When the dilute limit of Cu doping in orthorhombic Ti₃SiN (space group Cmcm, #63) is calculated with r2SCAN meta-GGA (remark: it replaces Si), the heat of solution ΔH_sol at the solubility limit is 0.05 eV and the volume change is 0.8 Å³ per solute atom. When Cl(O) in orthorhombic ZrCa₂O₄ (space group Pbam, #55) (Wyckoff position 4g (0.23, 0.04, 0)) is calculated with r2SCAN with HSE06 band edges (remark: further charges may be stable), the number of unpaired electrons (q = +1) is 0.00 and the number of unpaired electrons (q = 0) is 1. We ran r2SCAN+rVV10 on monoclinic HfTe₂S₆ (space group C2/m, #12) and found that its E_form is -0.5 eV per atom. When Nb vacancy in Nb2Pd3Se8 (space group Pbam) (in the growth that favours it most) is calculated with r2SCAN with HSE06 band edges, the formation energy with the Fermi level at midgap is 2.51 eV. When Nb on Zr's site in ZrO2 (space group P42/nmc) is calculated with HSE06 hybrid DFT, the PL FWHM (300 K, hole capture, initial charge 0) is 0.68 eV. When the tetragonal Cu₄KS₃ (1 0 0) surface (space group P4/mmm, #123) (terminated by a half layer of Cu₂S₂, with KCu₂S beneath) is calculated with r2SCAN meta-GGA, the Δz of surface Cu (positive away from the slab center) is -0.24 angstrom and the Δz of surface S (positive away from the slab center) is 0.12 angstrom. We ran HSE06 hybrid DFT on Sc(Ga)–v(Ga) in GaN (remark: Sc_Ga–v_Ga can rearrange into a lower defect; another spin is within 0.1 eV) and found that its net spin moment at charge +1 is 0 μB and its net spin moment at charge 0 is 3 μB. We ran HSE06 hybrid DFT on C(O)–Naᵢ in α-quartz SiO₂ (space group P3₂21, #154) (remark: C_O–Na_i(+2) may not be converged) and found that its net spin moment at charge +2 is 1 μB. When the (001) surface of Y2BiO2 (space group I4/mmm) (ending in Bi over Y) is calculated with r2SCAN meta-GGA, the work function is 4.9 eV. When Ca(Al)–v(Al) in AlN is calculated with HSE06 hybrid DFT (remark: the host may rearrange around Ca_Al–v_Al(0); Ca_Al–v_Al can rearrange into a lower defect; v_Al can rearrange into a lower defect), the binding energy of the complex for (Ca(Al)-v(Al))× from Ca(Al)× + v(Al)× (isolated defects minus complex) is 1.47 eV. We ran r2SCAN+rVV10 on the monoclinic Sc₄AsTe₄ (1 0 1) surface (space group C2/m, #12) (terminated by ScTe₂ (out of Sc₄AsTe₄), with Sc₃AsTe₂ (out of Sc₄AsTe₄) and Sc₄AsTe₄ beneath) and found that its work function is 4.5 eV. When the monoclinic Mo₃W₂V₂ (0 1 0) surface (space group C2/m, #12) (Mo3W2V2-terminated, with Mo3W2V2 beneath) is calculated with r2SCAN meta-GGA, the work function is 4.7 eV.